Calculated properties

Ba2TiPbO6 (P4/mmm) was studied in SevenNet-l3i5 (machine-learned potential), where its arithmetic mean of the Voigt and Reuss shear moduli equals 76.55 GPa, its modulus of elasticity (Hill average) equals 189.3 GPa, its c11 equals 223.8 GPa, its c12 equals 71.23 GPa, its c13 equals 65.66 GPa and its c33 equals 225.5 GPa.
Within PET-OMat-S+D3(BJ) (machine-learned potential), Mg2PBr (R3m) is found to have an arithmetic mean of the Voigt and Reuss shear moduli of 10.74 GPa, a modulus of elasticity (Hill average) of 28.99 GPa, a c11 of 68.10 GPa, a c12 of 43.19 GPa, a c13 of 13.29 GPa and a c33 of 39.57 GPa.